Simulation summary

Q: What does harmonic transition-state theory on r2SCAN+rVV10//rev-vdW-DF2 give for the reaction Mo(EtCp)2* → Mo(cyclo[C(CHCH3)CHCHCHCH])(EtCp)* + H* on Mo(110) (remark: the same calculation in rev-vdW-DF2 missed its lab check on barriers)?
A: The log10 kf(200 °C) in s⁻¹ is 7.9, the log10 kf(300 °C) in s⁻¹ is 8.8, the log10 kf(400 °C) in s⁻¹ is 9.5 and the log10(k_rev/s⁻¹) at 300 °C, per site at unit coverages is 2.9.

Q: What does harmonic transition-state theory on r2SCAN+rVV10//rev-vdW-DF2 give for CH3NC(CH3)NCH2* dissociation to CH3NC(CH3)NCH* + H* on the RhAl(110) surface exposing both Al and Rh (remark: the same calculation in rev-vdW-DF2 missed its lab check on barriers)?
A: The log10 kf(200 °C) in s⁻¹ is 7.3, the log10 kf(300 °C) in s⁻¹ is 8.4, the log10 kf(400 °C) in s⁻¹ is 9.1, the log10(k_rev/s⁻¹) at 300 °C, per site at unit coverages is 7.3 and the common logarithm of the reaction probability per molecule striking the surface from the gas at 300 °C is 0.0.

Q: What does harmonic transition-state theory on optB88-vdW//rev-vdW-DF2 give for ring cleavage of surface-bound cyclo[C(CH2CH3)(O)CHCCHCHCH] to give the open-chain species CH3CH2C(O)CHCCHCHCH* on Ru(0001) (remark: the same calculation in rev-vdW-DF2 missed its lab check on barriers)?
A: The log10 kf(200 °C) in s⁻¹ is 4.0, the log10 kf(300 °C) in s⁻¹ is 5.6, the log10 kf(400 °C) in s⁻¹ is 6.7 and the log10(k_−1/s⁻¹), reverse step, T = 300 °C is -0.8.

Task: estimate the harmonic transition-state theory on optB88-vdW//rev-vdW-DF2 result for the reaction CHCHC* → CHC* + CH* on Al/Sc-terminated Al3Sc(111) (remark: the same calculation in rev-vdW-DF2 missed its lab check on barriers; the saddle has no imaginary mode on a rigid slab).
Answer: log10 kf(200 °C) in s⁻¹ -0.1, log10 kf(300 °C) in s⁻¹ 2.4, log10 kf(400 °C) in s⁻¹ 4.1 and log10(k_rev/s⁻¹) at 300 °C, per site at unit coverages 6.2

Task: estimate the harmonic transition-state theory on rev-vdW-DF2 result for the elementary step CH3CHCH2* → CH3CHCH* + H* on Si-terminated MoSi2(10-11) (hexagonal phase) (remark: this method missed its lab check on barriers).
Answer: log10 kf(200 °C) in s⁻¹ 6.4, log10 kf(300 °C) in s⁻¹ 7.5, log10 kf(400 °C) in s⁻¹ 8.2, log10(k_rev/s⁻¹) at 300 °C, per site at unit coverages 7.2 and common logarithm of the reaction probability per molecule striking the surface from the gas at 300 °C 0.0

Q: What does harmonic transition-state theory on r2SCAN+rVV10//rev-vdW-DF2 give for the reaction RhH(PF3)2* → Rh(PF3)2* + H* on Si-terminated MnP-type RhSi(011) (axes b < a < c) (remark: the same calculation in rev-vdW-DF2 missed its lab check on barriers)?
A: The log10 kf(200 °C) in s⁻¹ is 8.6, the log10 kf(300 °C) in s⁻¹ is 9.5, the log10 kf(400 °C) in s⁻¹ is 10.1 and the log10(k_rev/s⁻¹) at 300 °C, per site at unit coverages is 8.7.

Q: What does harmonic transition-state theory on RPBE//rev-vdW-DF2 give for the reaction IrF6* + Zn* → IrF5* + ZnF* on Ir(111)?
A: The common logarithm of the rate constant of the forward reaction in s⁻¹ per site, at 200 °C and unit coverages is 8.7, the common logarithm of the rate constant of the forward reaction in s⁻¹ per site, at 300 °C and unit coverages is 9.3, the common logarithm of the rate constant of the forward reaction in s⁻¹ per site, at 400 °C and unit coverages is 9.7 and the log10(k_rev/s⁻¹) at 300 °C, per site at unit coverages is -3.2.

Task: estimate the harmonic transition-state theory on r2SCAN+rVV10//rev-vdW-DF2 result for the reaction CH3* → CH2* + H* on Si-terminated C49-TiSi2(021) (axes a < c < b) (remark: the same calculation in rev-vdW-DF2 missed its lab check on barriers).
Answer: log10 kf(200 °C) in s⁻¹ 3.5, log10 kf(300 °C) in s⁻¹ 5.1, log10 kf(400 °C) in s⁻¹ 6.3 and log10(k_rev/s⁻¹) at 300 °C, per site at unit coverages 8.0

Q: What does harmonic transition-state theory on optB88-vdW//rev-vdW-DF2 give for CHCHCHC(CH)CHC* dissociation to CCHCHC(CH)CHC* + H* at the (111) surface of rhodium (remark: the same calculation in rev-vdW-DF2 missed its lab check on barriers)?
A: The log10 kf(200 °C) in s⁻¹ is 9.0, the log10 kf(300 °C) in s⁻¹ is 9.8, the log10 kf(400 °C) in s⁻¹ is 10.3 and the log10(k_rev/s⁻¹) at 300 °C, per site at unit coverages is 8.2.

Task: estimate the harmonic transition-state theory on r2SCAN+rVV10//rev-vdW-DF2 result for the reaction SiBr2I* → SiBr2* + I* on Si-terminated ZrSi2(021) (axes c < a < b) (remark: the same calculation in rev-vdW-DF2 missed its lab check on barriers).
Answer: log10 kf(200 °C) in s⁻¹ 11.7, log10 kf(300 °C) in s⁻¹ 11.8, log10 kf(400 °C) in s⁻¹ 11.9 and log10(k_rev/s⁻¹) at 300 °C, per site at unit coverages 2.9

Q: What does harmonic transition-state theory on RPBE//rev-vdW-DF2 give for the reaction SiHOCH(CH2N(CH3)2)(CH3)* → SiOCH(CH2N(CH3)2)(CH3)* + H* on Ni/Si-terminated NiSi(010) (axes b < a < c) (remark: the surface itself rearranges; the barrier may be too low, as DFT didn't follow the whole path)?
A: The log10 kf(200 °C) in s⁻¹ is 7.1, the log10 kf(300 °C) in s⁻¹ is 8.2, the log10 kf(400 °C) in s⁻¹ is 9.0 and the log10(k_rev/s⁻¹) at 300 °C, per site at unit coverages is 4.2.

Q: What does harmonic transition-state theory on optB88-vdW//rev-vdW-DF2 give for the dissociation step *H2 → 2 *H on the (110) facet of CoAl terminated by both Al and Co (remark: the same calculation in rev-vdW-DF2 missed its lab check on barriers; it probably has a faster way to split; the saddle is mainly another motion than the bond's breaking)?
A: The log10 kf(200 °C) in s⁻¹ is 10.3, the log10 kf(300 °C) in s⁻¹ is 10.4, the log10 kf(400 °C) in s⁻¹ is 10.5, the log10(k_rev/s⁻¹) at 300 °C, per site at unit coverages is 1.9 and the common logarithm of the reaction probability per molecule striking the surface from the gas at 300 °C is -1.0.

Task: estimate the harmonic transition-state theory on RPBE//rev-vdW-DF2 result for the reaction Pt(MeCp)(CH3)* → Pt(MeCp)* + CH3* on Si-terminated PtSi(011) (axes b < a < c).
Answer: log10 kf(200 °C) in s⁻¹ 11.1, log10 kf(300 °C) in s⁻¹ 11.5, log10 kf(400 °C) in s⁻¹ 11.7 and log10(k_rev/s⁻¹) at 300 °C, per site at unit coverages 0.7

Task: estimate the harmonic transition-state theory on rev-vdW-DF2 result for the reaction Al(CH3)ClI* → Al(CH3)Cl* + I* on Al-terminated Al3Ti(110) (remark: this method missed its lab check on barriers).
Answer: log10 kf(200 °C) in s⁻¹ 12.0, log10 kf(300 °C) in s⁻¹ 12.0, log10 kf(400 °C) in s⁻¹ 12.1, log10(k_rev/s⁻¹) at 300 °C, per site at unit coverages 12.1 and common logarithm of the reaction probability per molecule striking the surface from the gas at 300 °C 0.0

Q: What does harmonic transition-state theory on r2SCAN+rVV10//rev-vdW-DF2 give for the reaction AlH2(dmap)* → AlH2* + dmap* on Al-terminated θ-CuAl2(001) (dmap: 1-dimethylamino-2-propoxide) (remark: the same calculation in rev-vdW-DF2 missed its lab check on barriers; DFT didn't follow the whole path)?
A: The log10 kf(200 °C) in s⁻¹ is -3.2, the log10 kf(300 °C) in s⁻¹ is -0.3, the log10 kf(400 °C) in s⁻¹ is 1.7, the log10(k_rev/s⁻¹) at 300 °C, per site at unit coverages is 1.0 and the common logarithm of the reaction probability per molecule striking the surface from the gas at 300 °C is 0.0.

Task: estimate the harmonic transition-state theory on r2SCAN+rVV10//rev-vdW-DF2 result for AlH2(CH3)* → AlH(CH3)* + H* on the Al-terminated RuAl(100) surface (remark: the same calculation in rev-vdW-DF2 missed its lab check on barriers; the saddle has no imaginary mode on a rigid slab).
Answer: log10 kf(200 °C) in s⁻¹ -0.8, log10 kf(300 °C) in s⁻¹ 1.6, log10 kf(400 °C) in s⁻¹ 3.4, log10(k_rev/s⁻¹) at 300 °C, per site at unit coverages 10.1 and common logarithm of the reaction probability per molecule striking the surface from the gas at 300 °C 0.0